Relaxed structures from a DFT study of P substituting for Mo at the coincidence interface of tetragonal MoSi2(110) with N-terminated WC-type TaN(0001)

They can include metastable forms and reference structures, such as a clean host or a free molecule. Learned potentials proposed many of the starting structures, and made any amorphous part.

A periodic cell (Mo25N36PSi52Ta27), relaxed in r2SCAN with the first 30 atoms held:
141
Lattice="9.0347 0 0 4.4959 7.8367 0 0.5034 -0.3891 24.8409" pbc="T T T"
Ta 1.524 0.861 20.766
Ta 4.496 0.863 20.803
Ta 2.999 3.505 20.783
Ta 9.02 3.482 20.843
Ta 4.472 6.081 20.781
Ta 7.511 6.122 20.767
Ta 10.539 6.083 20.791
Ta 7.519 0.87 20.866
Ta 6.007 3.479 20.857
N 9.16 1.657 22.003
N 10.509 4.342 21.984
N 4.483 4.357 21.986
N 7.504 4.51 22
N 12.018 6.946 21.991
N 2.969 1.717 22.114
N 5.902 1.678 22.077
N 5.995 6.963 22.062
N 8.972 6.95 22.118
Mo 2.975 -0.02 23.654
Si 9.589 1.343 23.716
Si 7.448 5.036 23.714
Si 5.285 6.551 23.707
Si 5.327 1.342 23.775
Si 2.987 2.552 23.764
Si 9.707 6.548 23.767
Mo 9.79 3.927 23.936
Mo 7.496 -0.088 23.971
Mo 5.165 3.935 23.969
Si 11.974 5.192 24.121
Si 7.537 2.621 24.21
Si 3.567 1.004 1.245
Si 5.87 7.57 1.183
Si 8.126 0.987 1.303
Mo 5.832 2.315 1.343
Mo 10.375 2.326 1.266
Si 3.601 3.628 1.304
Si 10.342 4.927 1.35
Si 5.819 4.965 1.303
Mo 8.101 6.25 1.266
Si 10.356 7.564 1.304
Si 8.137 3.65 1.406
Mo 12.631 6.253 1.351
Mo 2.467 0.365 3.543
Si 2.445 2.963 3.546
Si 6.98 5.607 3.55
Si 9.205 6.891 3.539
Mo 6.983 0.373 3.571
Si 4.722 1.673 3.579
Si 9.262 1.674 3.554
Si 6.956 2.967 3.583
Mo 4.719 4.279 3.574
Mo 9.236 4.287 3.572
Si 11.515 5.606 3.569
Si 4.705 6.895 3.568
Si 3.57 1.008 5.823
Si 8.101 1.01 5.826
Mo 5.842 2.325 5.832
Mo 10.366 2.322 5.815
Si 3.596 3.638 5.833
Si 8.116 3.634 5.826
Si 5.822 4.929 5.831
Si 10.358 4.931 5.831
Mo 8.097 6.243 5.809
Mo 12.618 6.243 5.831
Si 5.844 7.555 5.831
Si 10.369 7.558 5.811
Si 9.225 6.887 8.029
Mo 2.455 0.363 8.084
Mo 6.994 0.366 8.078
Si 4.703 1.671 8.095
Si 9.244 1.662 8.093
Si 2.427 2.957 8.097
Si 6.967 2.982 8.083
Mo 4.694 4.294 8.118
Mo 9.235 4.277 8.06
Si 6.98 5.601 8.058
Si 11.5 5.595 8.12
Si 4.707 6.899 8.151
Mo 8.132 6.22 10.239
Si 10.249 7.592 10.225
Mo 10.327 2.317 10.348
Mo 5.806 2.367 10.252
Si 8.135 3.655 10.326
Si 10.316 4.902 10.349
Si 5.966 4.974 10.299
Si 3.555 0.988 10.386
Si 8.087 1.156 10.362
Si 3.441 3.539 10.362
Mo 12.615 6.183 10.376
Si 5.948 7.506 10.511
Si 4.698 4.278 12.082
Si 6.433 1.314 12.264
P 11.454 6.951 12.265
Mo 9.058 0.206 12.518
Si 8.139 5.811 12.656
Si 10.629 2.674 12.836
N 2.873 1.851 13.8
N 9.146 1.851 13.793
N 10.554 4.199 13.788
N 4.551 4.362 13.788
N 7.597 4.503 13.761
N 8.96 6.867 13.814
N 5.967 7.018 13.824
N 6.056 1.726 13.86
N 12.044 6.954 13.892
Ta 4.477 0.862 15.005
Ta 6.057 3.497 15.027
Ta 1.515 0.84 15.081
Ta 7.561 0.891 15.114
Ta 3.053 3.494 15.078
Ta 8.995 3.522 15.062
Ta 10.494 6.038 15.056
Ta 4.526 6.095 15.056
Ta 7.468 6.137 15.129
N 3.026 1.745 16.52
N 6.02 1.737 16.512
N 4.538 4.355 16.511
N 7.516 4.361 16.534
N 10.523 4.351 16.517
N 9.021 6.971 16.517
N 12.019 6.967 16.529
N 9.024 1.744 16.557
N 5.98 6.968 16.562
Ta 1.502 0.877 17.939
Ta 4.52 0.874 17.924
Ta 3.011 3.482 17.927
Ta 6.018 3.481 17.935
Ta 9.022 3.482 17.945
Ta 4.495 6.095 17.93
Ta 7.509 6.1 17.948
Ta 10.522 6.099 17.925
Ta 7.523 0.871 17.956
N 3.013 1.754 19.337
N 4.508 4.352 19.328
N 10.525 4.353 19.33
N 5.989 6.963 19.331
N 9.028 6.969 19.34
N 12.021 6.965 19.334
N 6.012 1.742 19.374
N 9.032 1.745 19.36
N 7.515 4.355 19.355

A periodic cell (Mo25N36PSi52Ta27), relaxed in r2SCAN with the first 30 atoms held:
141
Lattice="9.0347 0 0 4.4959 7.8367 0 0.5034 -0.3891 24.8409" pbc="T T T"
Ta 1.524 0.861 20.766
Ta 4.496 0.863 20.803
Ta 2.999 3.505 20.783
Ta 9.02 3.482 20.843
Ta 4.472 6.081 20.781
Ta 7.511 6.122 20.767
Ta 10.539 6.083 20.791
Ta 7.519 0.87 20.866
Ta 6.007 3.479 20.857
N 9.16 1.657 22.003
N 10.509 4.342 21.984
N 4.483 4.357 21.986
N 7.504 4.51 22
N 12.018 6.946 21.991
N 2.969 1.717 22.114
N 5.902 1.678 22.077
N 5.995 6.963 22.062
N 8.972 6.95 22.118
Mo 2.975 -0.02 23.654
Si 9.589 1.343 23.716
Si 7.448 5.036 23.714
Si 5.285 6.551 23.707
Si 5.327 1.342 23.775
Si 2.987 2.552 23.764
Si 9.707 6.548 23.767
Mo 9.79 3.927 23.936
Mo 7.496 -0.088 23.971
Mo 5.165 3.935 23.969
Si 11.974 5.192 24.121
Si 7.537 2.621 24.21
Si 3.545 1.02 1.234
Si 5.849 7.585 1.175
Si 8.105 1.001 1.299
Mo 5.81 2.331 1.335
Mo 10.353 2.342 1.259
Si 3.58 3.643 1.296
Si 10.321 4.944 1.344
Si 5.799 4.981 1.297
Mo 8.08 6.267 1.258
Mo 12.61 6.268 1.346
Si 10.335 7.579 1.294
Si 8.115 3.668 1.4
Mo 2.426 0.395 3.531
Si 9.221 1.704 3.537
Si 2.404 2.993 3.533
Si 6.94 5.637 3.537
Si 9.166 6.92 3.528
Mo 6.941 0.401 3.558
Si 4.683 1.702 3.562
Si 6.916 2.997 3.572
Mo 4.678 4.308 3.561
Mo 9.196 4.317 3.562
Si 11.472 5.634 3.557
Si 4.663 6.923 3.558
Si 3.514 1.052 5.793
Si 8.04 1.053 5.798
Mo 5.787 2.366 5.812
Mo 10.301 2.369 5.8
Si 3.54 3.682 5.815
Si 8.056 3.678 5.813
Si 5.766 4.971 5.81
Si 10.296 4.973 5.822
Mo 8.038 6.282 5.793
Mo 12.554 6.286 5.812
Si 5.781 7.597 5.806
Si 10.308 7.599 5.808
Mo 2.374 0.413 8.035
Si 6.908 5.658 8.032
Si 9.131 6.935 8.024
Mo 6.906 0.417 8.061
Si 4.634 1.742 8.063
Si 9.155 1.716 8.06
Si 2.355 3.013 8.059
Si 6.902 3.031 8.07
Mo 4.628 4.345 8.077
Mo 9.151 4.338 8.071
Si 11.41 5.643 8.111
Si 4.609 6.94 8.106
Si 5.606 -0.053 10.144
Mo 5.727 2.463 10.247
Si 3.414 1.084 10.323
Mo 10.265 2.342 10.268
Si 3.423 3.616 10.303
Si 8.042 3.677 10.348
Si 5.871 5.092 10.288
Mo 12.553 6.202 10.346
Mo 8.015 6.332 10.281
Si 5.77 7.632 10.326
Si 8.035 1.127 10.421
Si 10.285 4.844 10.388
Si 4.742 4.334 12.104
Mo 9.894 6.508 12.162
Si 6.064 1.219 12.266
P 12.098 7.386 12.308
Si 6.995 5.734 12.618
Si 10.524 2.562 12.847
N 2.869 1.828 13.797
N 10.553 4.161 13.774
N 4.564 4.323 13.814
N 7.491 4.455 13.799
N 6.144 6.812 13.791
N 6.072 1.721 13.89
N 9.241 1.814 13.869
N 9.096 6.917 13.919
N 12.209 6.992 13.914
Ta 1.57 0.732 15.02
Ta 8.969 3.529 15.036
Ta 4.519 0.865 15.061
Ta 7.616 0.904 15.109
Ta 3.083 3.494 15.05
Ta 6.063 3.454 15.073
Ta 10.591 6.034 15.076
Ta 4.571 6.055 15.083
Ta 7.602 6.092 15.159
N 3.029 1.72 16.512
N 6.049 1.715 16.537
N 4.549 4.333 16.532
N 10.548 4.335 16.514
N 12.064 6.968 16.527
N 9.051 1.73 16.556
N 7.542 4.341 16.563
N 6.039 6.944 16.553
N 9.072 6.97 16.555
Ta 1.522 0.863 17.926
Ta 4.54 0.863 17.942
Ta 3.023 3.47 17.925
Ta 9.045 3.471 17.942
Ta 4.522 6.083 17.933
Ta 10.551 6.09 17.936
Ta 7.548 0.862 17.957
Ta 6.035 3.469 17.953
Ta 7.539 6.088 17.959
N 3.019 1.749 19.338
N 4.517 4.345 19.331
N 10.539 4.347 19.331
N 6.003 6.958 19.331
N 9.044 6.962 19.349
N 12.037 6.959 19.337
N 6.026 1.735 19.381
N 9.05 1.739 19.357
N 7.532 4.347 19.361

A periodic cell (Mo25N36PSi52Ta27), relaxed in r2SCAN with the first 30 atoms held:
141
Lattice="9.0347 0 0 4.4959 7.8367 0 0.5034 -0.3891 24.8409" pbc="T T T"
Ta 1.524 0.861 20.766
Ta 4.496 0.863 20.803
Ta 2.999 3.505 20.783
Ta 9.02 3.482 20.843
Ta 4.472 6.081 20.781
Ta 7.511 6.122 20.767
Ta 10.539 6.083 20.791
Ta 7.519 0.87 20.866
Ta 6.007 3.479 20.857
N 9.16 1.657 22.003
N 10.509 4.342 21.984
N 4.483 4.357 21.986
N 7.504 4.51 22
N 12.018 6.946 21.991
N 2.969 1.717 22.114
N 5.902 1.678 22.077
N 5.995 6.963 22.062
N 8.972 6.95 22.118
Mo 2.975 -0.02 23.654
Si 9.589 1.343 23.716
Si 7.448 5.036 23.714
Si 5.285 6.551 23.707
Si 5.327 1.342 23.775
Si 2.987 2.552 23.764
Si 9.707 6.548 23.767
Mo 9.79 3.927 23.936
Mo 7.496 -0.088 23.971
Mo 5.165 3.935 23.969
Si 11.974 5.192 24.121
Si 7.537 2.621 24.21
Si 3.542 1.03 1.239
Si 5.848 7.595 1.176
Si 8.1 1.01 1.304
Mo 5.809 2.341 1.347
Mo 10.35 2.351 1.276
Si 3.579 3.652 1.3
Si 5.796 4.989 1.301
Si 10.315 4.952 1.346
Mo 8.078 6.277 1.273
Si 10.333 7.59 1.299
Si 8.112 3.678 1.405
Mo 12.606 6.277 1.356
Si 9.217 1.72 3.547
Si 2.399 3.008 3.541
Si 6.939 5.655 3.548
Si 9.158 6.937 3.536
Mo 2.422 0.411 3.556
Mo 6.935 0.422 3.579
Si 4.678 1.72 3.576
Si 6.91 3.014 3.583
Mo 4.676 4.323 3.58
Mo 9.19 4.333 3.583
Si 11.467 5.652 3.557
Si 4.66 6.942 3.557
Si 3.497 1.067 5.819
Si 8.034 1.079 5.819
Mo 10.298 2.389 5.828
Si 3.528 3.708 5.814
Si 8.06 3.709 5.832
Si 5.761 5.001 5.817
Si 10.291 5.003 5.837
Mo 8.031 6.307 5.83
Mo 12.548 6.313 5.817
Si 5.774 7.62 5.828
Si 10.294 7.621 5.812
Mo 5.775 2.393 5.855
Mo 2.336 0.417 8.117
Mo 6.888 0.455 8.093
Si 4.608 1.748 8.077
Si 9.155 1.74 8.09
Si 2.35 3.052 8.073
Si 6.898 3.071 8.079
Mo 4.62 4.381 8.104
Mo 9.189 4.38 8.116
Si 6.896 5.685 8.072
Si 11.443 5.713 8.07
Si 4.566 6.961 8.088
Si 9.14 6.965 8.081
Si 5.631 -0.099 10.277
Si 7.984 1.2 10.308
Mo 10.278 2.397 10.326
Mo 5.708 2.47 10.251
Si 3.436 3.559 10.293
Si 8.012 3.682 10.336
Si 5.903 4.999 10.318
Mo 7.99 6.308 10.316
Si 3.474 1.075 10.356
Si 10.082 4.834 10.542
Si 1.431 -0.149 10.559
P 3.691 5.71 11.354
Si 6.444 1.145 12.228
Si 4.897 3.928 12.181
Mo 10.67 6.436 12.248
Mo 8.728 0.064 12.323
Si 7.578 6.032 12.774
Si 10.583 2.591 12.858
N 10.572 4.191 13.741
N 6.075 1.689 13.83
N 9.214 1.746 13.763
N 2.899 1.806 13.766
N 4.589 4.281 13.819
N 7.563 4.494 13.805
N 6.176 6.839 13.764
N 9.011 6.848 13.78
N 12.078 6.931 13.851
Ta 1.569 0.769 15.05
Ta 4.524 0.84 15.007
Ta 6.101 3.441 15.045
Ta 9.011 3.495 15.037
Ta 4.571 6.057 15.03
Ta 7.605 0.858 15.084
Ta 3.076 3.464 15.065
Ta 10.568 6.032 15.069
Ta 7.573 6.077 15.221
N 3.04 1.711 16.504
N 6.055 1.704 16.509
N 9.068 1.718 16.531
N 4.56 4.331 16.51
N 10.55 4.325 16.511
N 12.06 6.948 16.526
N 9.08 6.96 16.538
N 7.552 4.319 16.559
N 6.026 6.935 16.554
Ta 1.525 0.854 17.928
Ta 4.545 0.857 17.927
Ta 7.55 0.853 17.948
Ta 3.029 3.464 17.922
Ta 6.038 3.459 17.944
Ta 9.048 3.459 17.941
Ta 4.521 6.077 17.923
Ta 10.552 6.082 17.935
Ta 7.537 6.079 17.972
N 3.023 1.743 19.335
N 4.52 4.341 19.328
N 10.539 4.342 19.33
N 5.999 6.952 19.332
N 9.045 6.961 19.347
N 12.038 6.954 19.334
N 6.026 1.729 19.374
N 9.047 1.732 19.355
N 7.531 4.338 19.362

A slab (Mo25N36PSi52Ta27), relaxed in r2SCAN with the first 30 atoms held:
141
Lattice="9.0347 0 0 4.4959 7.8367 0 0 0 36.56" pbc="T T F"
Ta 1.524 0.861 13.285
Ta 4.496 0.863 13.322
Ta 2.999 3.505 13.303
Ta 4.472 6.081 13.3
Ta 7.511 6.122 13.287
Ta 10.539 6.083 13.31
Ta 7.519 0.87 13.385
Ta 6.007 3.479 13.376
Ta 9.02 3.482 13.363
N 9.16 1.657 14.522
N 10.509 4.342 14.503
N 4.483 4.357 14.505
N 7.504 4.51 14.52
N 12.018 6.946 14.511
N 2.969 1.717 14.634
N 5.902 1.678 14.597
N 5.995 6.963 14.581
N 8.972 6.95 14.637
Si 9.589 1.343 16.235
Si 7.448 5.036 16.233
Si 5.285 6.551 16.226
Mo 7.471 7.817 16.174
Si 5.327 1.342 16.294
Si 2.987 2.552 16.283
Si 9.707 6.548 16.286
Mo 5.165 3.935 16.488
Mo 9.79 3.927 16.455
Mo 11.992 7.749 16.491
Si 11.974 5.192 16.64
Si 7.537 2.621 16.73
N 6.027 1.749 6.52
N 9.043 1.749 6.514
N 3.018 1.75 6.503
N 4.517 4.361 6.507
N 7.527 4.365 6.513
N 10.538 4.361 6.506
N 6.013 6.974 6.497
N 9.027 6.975 6.504
N 12.038 6.976 6.509
Ta 1.507 0.871 7.495
Ta 4.515 0.873 7.505
Ta 7.528 0.877 7.516
Ta 3.004 3.484 7.493
Ta 6.018 3.485 7.514
Ta 9.023 3.484 7.51
Ta 4.505 6.1 7.492
Ta 7.513 6.101 7.495
Ta 10.524 6.1 7.495
N 3.004 1.74 9.08
N 6.017 1.742 9.1
N 9.018 1.742 9.092
N 4.506 4.349 9.082
N 7.51 4.347 9.091
N 10.519 4.351 9.08
N 5.998 6.965 9.075
N 9.011 6.968 9.081
N 12.021 6.973 9.084
Ta 1.5 0.871 10.449
Ta 2.999 3.483 10.449
Ta 4.496 6.095 10.448
Ta 7.509 6.096 10.45
Ta 4.512 0.871 10.463
Ta 7.522 0.872 10.477
Ta 6.011 3.482 10.474
Ta 9.019 3.482 10.466
Ta 10.52 6.096 10.451
N 5.99 6.96 11.848
N 6.013 1.74 11.904
N 9.031 1.742 11.881
N 3.007 1.754 11.862
N 4.5 4.353 11.856
N 7.516 4.359 11.879
N 10.523 4.353 11.856
N 9.024 6.963 11.864
N 12.022 6.965 11.859
Si 6.376 7.183 18.543
Si 4.073 0.616 18.607
Mo 1.847 1.938 18.632
Mo 8.608 5.864 18.631
Si 8.631 0.599 18.667
Mo 6.338 1.928 18.705
Si 4.108 3.24 18.667
Si 10.847 4.539 18.712
Si 6.326 4.578 18.666
Mo 4.102 5.865 18.712
Si 10.862 7.177 18.668
Si 8.643 3.263 18.77
Si 5.234 1.288 20.943
Si 9.769 1.288 20.918
Si 2.954 2.579 20.907
Si 7.465 2.581 20.95
Mo 5.228 3.893 20.938
Mo 9.744 3.9 20.939
Si 7.489 5.221 20.918
Si 12.02 5.219 20.932
Si 5.214 6.509 20.928
Si 9.715 6.505 20.908
Mo 7.472 7.817 20.913
Mo 11.987 7.823 20.935
Si 4.091 0.628 23.179
Si 8.612 0.627 23.19
Mo 1.838 1.947 23.191
Mo 6.363 1.934 23.199
Si 4.109 3.253 23.189
Si 8.623 3.251 23.195
Si 6.342 4.545 23.203
Si 10.864 4.545 23.204
Mo 4.089 5.864 23.186
Mo 8.611 5.85 23.186
Si 6.355 7.169 23.187
Si 10.877 7.171 23.19
Mo 5.223 3.904 25.435
Si 9.705 6.503 25.431
Mo 7.471 7.818 25.414
Si 5.234 1.306 25.472
Si 9.754 1.292 25.453
Si 2.981 2.584 25.463
Si 7.481 2.593 25.473
Mo 9.739 3.905 25.479
Si 7.479 5.203 25.479
Si 12.025 5.216 25.454
Si 5.216 6.5 25.477
Mo 11.988 7.811 25.471
Mo 1.864 1.899 27.631
Si 10.984 4.456 27.607
Si 10.718 7.255 27.614
Si 4.054 0.639 27.705
Si 8.674 0.593 27.728
Mo 6.404 1.94 27.657
Si 6.343 4.558 27.719
Mo 4.097 5.82 27.72
Mo 8.591 5.904 27.669
Si 6.391 7.157 27.682
Si 4.196 3.205 27.833
Si 8.601 3.201 27.833
Si 10.405 3.218 29.648
Mo 10.721 5.831 29.583
Si 6.822 0.444 29.675
Si 8.483 4.555 29.853
Si 3.767 4.498 30.064
P 4.073 6.767 30.133

A slab (Mo25N36PSi52Ta27), relaxed in r2SCAN with the first 30 atoms held:
141
Lattice="9.0347 0 0 4.4959 7.8367 0 0 0 36.56" pbc="T T F"
Ta 1.524 0.861 13.285
Ta 4.496 0.863 13.322
Ta 2.999 3.505 13.303
Ta 4.472 6.081 13.3
Ta 7.511 6.122 13.287
Ta 10.539 6.083 13.31
Ta 7.519 0.87 13.385
Ta 6.007 3.479 13.376
Ta 9.02 3.482 13.363
N 9.16 1.657 14.522
N 10.509 4.342 14.503
N 4.483 4.357 14.505
N 7.504 4.51 14.52
N 12.018 6.946 14.511
N 2.969 1.717 14.634
N 5.902 1.678 14.597
N 5.995 6.963 14.581
N 8.972 6.95 14.637
Si 9.589 1.343 16.235
Si 7.448 5.036 16.233
Si 5.285 6.551 16.226
Mo 7.471 7.817 16.174
Si 5.327 1.342 16.294
Si 2.987 2.552 16.283
Si 9.707 6.548 16.286
Mo 5.165 3.935 16.488
Mo 9.79 3.927 16.455
Mo 11.992 7.749 16.491
Si 11.974 5.192 16.64
Si 7.537 2.621 16.73
N 6.027 1.749 6.52
N 9.043 1.748 6.514
N 3.018 1.75 6.503
N 4.517 4.361 6.507
N 7.527 4.364 6.513
N 10.538 4.361 6.506
N 6.013 6.973 6.498
N 9.027 6.974 6.504
N 12.038 6.976 6.509
Ta 1.507 0.871 7.495
Ta 4.515 0.873 7.505
Ta 7.528 0.877 7.516
Ta 3.004 3.484 7.493
Ta 6.018 3.485 7.514
Ta 9.023 3.484 7.51
Ta 4.505 6.1 7.492
Ta 7.513 6.101 7.496
Ta 10.524 6.1 7.495
N 3.004 1.74 9.08
N 6.017 1.742 9.1
N 9.018 1.742 9.092
N 4.506 4.349 9.082
N 7.51 4.347 9.091
N 10.519 4.351 9.08
N 5.998 6.965 9.075
N 9.011 6.968 9.081
N 12.021 6.973 9.084
Ta 1.5 0.871 10.449
Ta 2.999 3.482 10.449
Ta 4.496 6.095 10.448
Ta 7.509 6.096 10.45
Ta 4.512 0.871 10.463
Ta 7.522 0.872 10.477
Ta 6.011 3.482 10.474
Ta 9.019 3.482 10.466
Ta 10.52 6.096 10.451
N 5.99 6.96 11.848
N 6.013 1.74 11.904
N 9.031 1.742 11.881
N 3.007 1.754 11.862
N 4.5 4.353 11.856
N 7.516 4.359 11.879
N 10.523 4.353 11.856
N 9.024 6.963 11.864
N 12.022 6.965 11.859
Si 6.375 7.183 18.543
Si 4.072 0.617 18.606
Mo 1.845 1.94 18.633
Mo 8.607 5.864 18.632
Si 8.63 0.6 18.666
Mo 6.337 1.929 18.706
Si 4.107 3.242 18.666
Si 10.847 4.541 18.712
Si 6.325 4.579 18.666
Mo 4.101 5.867 18.713
Si 10.862 7.178 18.667
Si 8.641 3.264 18.768
Si 5.229 1.289 20.944
Si 9.765 1.288 20.914
Si 2.953 2.579 20.905
Si 7.462 2.582 20.948
Mo 5.227 3.895 20.937
Mo 9.742 3.903 20.94
Si 7.487 5.224 20.919
Si 12.021 5.222 20.934
Si 5.212 6.511 20.931
Si 9.712 6.507 20.905
Mo 7.469 7.817 20.912
Mo 11.984 7.825 20.938
Si 4.085 0.624 23.187
Si 8.606 0.625 23.194
Mo 1.84 1.938 23.175
Mo 6.35 1.939 23.202
Si 4.107 3.257 23.185
Si 8.618 3.253 23.191
Si 6.337 4.553 23.198
Si 10.861 4.556 23.195
Mo 4.091 5.862 23.196
Mo 8.602 5.864 23.186
Si 6.354 7.173 23.198
Si 10.867 7.17 23.188
Si 9.749 1.298 25.436
Si 2.956 2.59 25.414
Mo 9.748 3.898 25.411
Si 5.232 1.291 25.474
Si 7.459 2.584 25.461
Mo 5.224 3.915 25.47
Si 7.505 5.217 25.454
Si 12.007 5.225 25.463
Si 5.217 6.509 25.525
Si 9.732 6.51 25.477
Mo 7.465 7.822 25.459
Mo 11.989 7.817 25.461
Si 8.644 0.611 27.637
Mo 1.827 2.002 27.597
Si 4.001 3.209 27.64
Mo 8.642 5.836 27.602
Si 4.115 0.595 27.729
Mo 6.349 1.974 27.707
Si 8.587 3.28 27.665
Si 6.396 4.562 27.712
Si 10.865 4.576 27.674
Mo 4.102 5.839 27.78
Si 6.482 7.092 27.813
Si 10.859 7.192 27.767
Mo 0.907 0.254 29.736
Si 7.923 1.696 29.651
Si 4.957 3.811 29.694
Si 9.775 3.377 29.773
Si 2.775 2.133 29.958
P 4.473 6.019 30.238

A slab (Mo25N36PSi52Ta27), relaxed in r2SCAN with the first 30 atoms held:
141
Lattice="9.0347 0 0 4.4959 7.8367 0 0 0 36.56" pbc="T T F"
Ta 1.524 0.861 13.285
Ta 4.496 0.863 13.322
Ta 2.999 3.505 13.303
Ta 4.472 6.081 13.3
Ta 7.511 6.122 13.287
Ta 10.539 6.083 13.31
Ta 7.519 0.87 13.385
Ta 6.007 3.479 13.376
Ta 9.02 3.482 13.363
N 9.16 1.657 14.522
N 10.509 4.342 14.503
N 4.483 4.357 14.505
N 7.504 4.51 14.52
N 12.018 6.946 14.511
N 2.969 1.717 14.634
N 5.902 1.678 14.597
N 5.995 6.963 14.581
N 8.972 6.95 14.637
Si 9.589 1.343 16.235
Si 7.448 5.036 16.233
Si 5.285 6.551 16.226
Mo 7.471 7.817 16.174
Si 5.327 1.342 16.294
Si 2.987 2.552 16.283
Si 9.707 6.548 16.286
Mo 5.165 3.935 16.488
Mo 9.79 3.927 16.455
Mo 11.992 7.749 16.491
Si 11.974 5.192 16.64
Si 7.537 2.621 16.73
N 6.027 1.749 6.52
N 9.043 1.748 6.514
N 3.018 1.75 6.503
N 4.517 4.361 6.507
N 7.527 4.364 6.513
N 10.538 4.361 6.506
N 6.013 6.973 6.497
N 9.027 6.974 6.504
N 12.038 6.976 6.509
Ta 1.507 0.871 7.495
Ta 4.515 0.873 7.505
Ta 7.528 0.877 7.516
Ta 3.005 3.484 7.493
Ta 6.018 3.485 7.514
Ta 9.023 3.484 7.51
Ta 4.505 6.1 7.492
Ta 7.513 6.101 7.496
Ta 10.524 6.1 7.495
N 3.004 1.74 9.08
N 6.017 1.742 9.1
N 9.018 1.742 9.092
N 4.506 4.349 9.082
N 7.51 4.347 9.091
N 10.519 4.351 9.08
N 5.998 6.965 9.075
N 9.011 6.968 9.081
N 12.021 6.973 9.084
Ta 1.5 0.871 10.449
Ta 2.999 3.482 10.449
Ta 4.496 6.095 10.448
Ta 7.509 6.096 10.45
Ta 4.512 0.871 10.463
Ta 7.522 0.872 10.477
Ta 6.011 3.482 10.474
Ta 9.019 3.482 10.466
Ta 10.52 6.096 10.451
N 5.99 6.96 11.848
N 6.012 1.74 11.904
N 9.031 1.742 11.881
N 3.007 1.754 11.862
N 4.5 4.353 11.856
N 7.516 4.359 11.879
N 10.523 4.353 11.855
N 9.024 6.963 11.864
N 12.022 6.965 11.859
Si 6.378 7.181 18.543
Si 4.074 0.615 18.606
Mo 1.849 1.937 18.633
Mo 8.609 5.862 18.633
Si 8.633 0.598 18.665
Mo 6.34 1.927 18.709
Si 4.109 3.239 18.665
Si 10.848 4.538 18.711
Si 6.327 4.576 18.665
Mo 4.103 5.863 18.713
Si 10.863 7.175 18.665
Si 8.644 3.262 18.769
Si 0.739 1.286 20.917
Si 5.233 1.284 20.942
Si 2.957 2.576 20.907
Si 7.467 2.579 20.947
Mo 5.229 3.892 20.942
Mo 9.746 3.898 20.942
Si 7.491 5.219 20.919
Si 12.022 5.215 20.93
Si 5.216 6.506 20.927
Si 9.714 6.501 20.906
Mo 7.474 7.814 20.914
Mo 11.988 7.819 20.936
Si 4.091 0.623 23.186
Si 8.617 0.624 23.18
Mo 1.843 1.943 23.191
Mo 6.362 1.93 23.196
Si 4.11 3.248 23.196
Si 8.627 3.248 23.189
Si 6.34 4.54 23.206
Si 10.869 4.541 23.209
Mo 8.612 5.846 23.195
Mo 4.094 5.861 23.186
Si 6.361 7.165 23.186
Si 10.873 7.164 23.178
Si 9.769 1.281 25.43
Si 7.467 2.601 25.442
Mo 5.226 3.907 25.444
Si 9.725 6.502 25.439
Mo 7.473 7.812 25.44
Mo 11.983 7.823 25.438
Si 5.22 1.302 25.471
Si 2.969 2.574 25.506
Mo 9.748 3.894 25.487
Si 3.009 5.218 25.463
Si 7.493 5.2 25.474
Si 5.222 6.513 25.466
Si 8.528 0.768 27.58
Mo 6.354 1.943 27.634
Si 10.981 4.521 27.6
Mo 1.804 1.877 27.699
Si 6.355 4.519 27.723
Mo 4.143 5.822 27.661
Mo 8.67 5.849 27.682
Si 6.493 7.008 27.694
Si 10.776 7.222 27.654
Si 4.07 0.615 27.761
Si 8.588 3.237 27.763
Si 4.163 3.207 27.925
P 5.102 7.813 29.316
Si 6.912 0.561 29.652
Si 2.28 3.293 29.661
Mo 10.985 5.854 29.673
Si 9.015 4.439 29.808
Si 4.181 4.635 29.985
